Calculations on TaWSe3Te (#156) (+1.5% equibiaxial strain in (0001)) with rVV10 yield a DOS within ~0.2 eV of EF of 0.521 states/eV per atom, an energy relative to the unstrained structure of 5.393 meV atom⁻¹ and a ⟨σ∥⟩ (tension positive) of 2.504 GPa. Calculations on LaNiZnAl (R3m) with LDA yield a DOS within ~0.2 eV of EF of 0.772 states/eV per atom and a mean Fermi velocity ⟨vF⟩ of 3.081 10⁵ m/s. Calculations on BaIrGa2 (R-3m) with PBEsol yield a DOS within ~0.2 eV of EF of 0.705 states/eV per atom, a mean Fermi velocity ⟨vF⟩ of 5.191 10⁵ m/s, a GH of 30.02 GPa, a Young's modulus E in the Hill approximation of 79.26 GPa, an elastic constant C11 of 156.1 GPa and an elastic constant C12 of 69.82 GPa. With v2-sregTM, we obtain for LaCuAlSi2 (I-4m2) a DOS within ~0.2 eV of EF of 0.416 states/eV per atom. Calculations on SrPtZn2 (#160) with HSE06 yield a DOS within ~0.2 eV of EF of 0.425 states/eV per atom and a mean Fermi velocity ⟨vF⟩ of 6.937 10⁵ m/s. Calculations on ZrAuAl (P63mc) with LDA yield a DOS within ~0.2 eV of EF of 0.303 states/eV per atom. With PBEsol, we obtain for Hf2Rh6C (#225) a DOS within ~0.2 eV of EF of 0.653 states/eV per atom, a GH of 117.4 GPa, a Young's modulus E in the Hill approximation of 305.6 GPa, an elastic constant C11 of 383.5 GPa, an elastic constant C12 of 193.1 GPa and an elastic constant C44 of 135.1 GPa. Calculations on Ba2Rh2Zn (#166) (-2.4% (0001) biaxial strain, out-of-plane dimension fixed) with r2SCAN+SOC (remark: doubtful) yield a DOS within ~0.2 eV of EF of 0.701 states/eV per atom. Calculations on rock-salt niobium monocarbide with r2SCAN yield a DOS within ~0.2 eV of EF of 0.351 states/eV per atom, a mean Fermi velocity ⟨vF⟩ of 8.437 10⁵ m/s, a ħω_p (directional average) of 7.658 eV and a ρ0λ averaged over transport directions of 7.175 10⁻¹⁶ Ω m². With OFR2, we obtain for Nb3Au2 (I4/mmm) (+3% uniaxial strain along [100]) a DOS within ~0.2 eV of EF of 0.668 states/eV per atom, an energy relative to the unstrained structure of 5.933 meV atom⁻¹ and an applied uniaxial stress (σ > 0 for tension) of 3.592 GPa. Calculations on Zr2AgIn (Pmmm) with GAM yield a DOS within ~0.2 eV of EF of 1.088 states/eV per atom, a mean Fermi velocity ⟨vF⟩ of 3.373 10⁵ m/s, a ħω_p (directional average) of 4.461 eV and a ρ0λ averaged over transport directions of 10.41 10⁻¹⁶ Ω m². With PBEsol, we obtain for La3C (#166) (lattice fixed to that of Y3C) a DOS within ~0.2 eV of EF of 1.151 states/eV per atom, a mean Fermi velocity ⟨vF⟩ of 2.898 10⁵ m/s, a ħω_p (directional average) of 3.960 eV, a Drude ħω_p (ab-plane component) of 3.896 eV, an intraband plasma frequency ωp (E ∥ c) of 4.087 eV and a ρ0λ averaged over transport directions of 12.01 10⁻¹⁶ Ω m². With PBEsol, we obtain for TaAl2W3 (#123) a DOS within ~0.2 eV of EF of 0.678 states/eV per atom, a GH of 92.41 GPa, a Young's modulus E in the Hill approximation of 243.6 GPa, an elastic constant C11 of 284.2 GPa, an elastic constant C12 of 202.9 GPa and an elastic constant C13 of 158.2 GPa. With LDA, we obtain for Rh2LiSi2 (P4/mbm) (on the lattice of Rh2PdSi2) a DOS within ~0.2 eV of EF of 0.232 states/eV per atom. With LDA, we obtain for ZrAgZn (#187) a DOS within ~0.2 eV of EF of 0.498 states/eV per atom and a mean Fermi velocity ⟨vF⟩ of 4.558 10⁵ m/s. With PBEsol, we obtain for CrAu2Pd (#123) a DOS within ~0.2 eV of EF of 0.642 states/eV per atom, a mean Fermi velocity ⟨vF⟩ of 3.269 10⁵ m/s, a spin polarization around the Fermi energy of 86.10 %, a GH of 54.46 GPa, a Young's modulus E in the Hill approximation of 147.7 GPa and an elastic constant C11 of 222.2 GPa. Calculations on Rh2PdGa (#139) with OFR2 yield a DOS within ~0.2 eV of EF of 1.285 states/eV per atom and a mean Fermi velocity ⟨vF⟩ of 2.271 10⁵ m/s. Calculations on Zr2CN (#141) (lattice fixed to that of Ti2CN) with HISS yield a DOS within ~0.2 eV of EF of 0.146 states/eV per atom. With HISS+SOC, we obtain for Au (Fm-3m) a DOS within ~0.2 eV of EF of 0.229 states/eV per atom and a mean Fermi velocity ⟨vF⟩ of 16.64 10⁵ m/s. Calculations on Sc4Sb2AsTe (#65) (lattice fixed to that of Sc4Bi2AsTe) with r2SCAN yield a DOS within ~0.2 eV of EF of 0.358 states/eV per atom. Calculations on Hf2WN (Immm) with r2SCAN+SOC yield a DOS within ~0.2 eV of EF of 0.556 states/eV per atom and a mean Fermi velocity ⟨vF⟩ of 2.982 10⁵ m/s. Calculations on Ta2W2Nb (#107) with HSE12s yield a DOS within ~0.2 eV of EF of 0.814 states/eV per atom. With r2SCAN, we obtain for Ti4AgZn (P4/mmm) a DOS within ~0.2 eV of EF of 0.637 states/eV per atom, a ħω_p (directional average) of 2.922 eV, a Drude ħω_p (ab-plane component) of 2.874 eV, an intraband plasma frequency ωp (E ∥ c) of 3.016 eV, a ρ0λ averaged over transport directions of 18.69 10⁻¹⁶ Ω m² and an in-plane ρλ product of 19.65 10⁻¹⁶ Ω m². Calculations on Gd3NiAg2 (#123) with r2SCAN yield a DOS within ~0.2 eV of EF of 0.819 states/eV per atom, a spin polarization around the Fermi energy of 7.58 %, a GH of 23.30 GPa, a Young's modulus E in the Hill approximation of 63.07 GPa, an elastic constant C11 of 101.8 GPa and an elastic constant C12 of 53.58 GPa. Calculations on CrMn2Ni (#123) (uniaxially strained by +1.5% along [100], zero transverse strain) with PBEsol (remark: doubtful) yield a DOS within ~0.2 eV of EF of 0.882 states/eV per atom, a mean Fermi velocity ⟨vF⟩ of 2.128 10⁵ m/s, a spin polarization around the Fermi energy of -50.38 %, a largest local spin magnetic moment μ_spin of 2.537 μB, an energy relative to the unstrained structure of 1.659 meV atom⁻¹ and an applied uniaxial stress (σ > 0 for tension) of 3.275 GPa. With AM05, we obtain for Au2CdPbS2Se2 (#42) a DOS within ~0.2 eV of EF of 0.457 states/eV per atom. Calculations on FeCd2Ag (#123) (+2% equibiaxial strain in (001)) with LDA yield a DOS within ~0.2 eV of EF of 0.605 states/eV per atom, a mean Fermi velocity ⟨vF⟩ of 4.912 10⁵ m/s, a spin polarization around the Fermi energy of -43.99 % and a largest local spin magnetic moment μ_spin of 2.428 μB. With PBEsol, we obtain for ScPtZn2 (#225) a DOS within ~0.2 eV of EF of 0.345 states/eV per atom, a mean Fermi velocity ⟨vF⟩ of 6.611 10⁵ m/s, a ħω_p (directional average) of 5.270 eV and a ρ0λ averaged over transport directions of 12.33 10⁻¹⁶ Ω m². With BEEF-vdW, we obtain for TaIrPtNi (I-4m2) a DOS within ~0.2 eV of EF of 0.738 states/eV per atom and a mean Fermi velocity ⟨vF⟩ of 3.307 10⁵ m/s. Calculations on Nb2Mn3Si (R-3m) with PBEsol yield a DOS within ~0.2 eV of EF of 1.044 states/eV per atom, a spin polarization around the Fermi energy of 48.59 %, a GH of 105.9 GPa, a Young's modulus E in the Hill approximation of 276.8 GPa, an elastic constant C11 of 372.9 GPa and an elastic constant C12 of 190.4 GPa. Calculations on NiSi (nickel monosilicide) (#59) with TPSS yield a DOS within ~0.2 eV of EF of 0.276 states/eV per atom and a mean Fermi velocity ⟨vF⟩ of 5.903 10⁵ m/s. Calculations on Pt2Zn2Sn (#164) with r2SCAN+SOC yield a DOS within ~0.2 eV of EF of 0.371 states/eV per atom.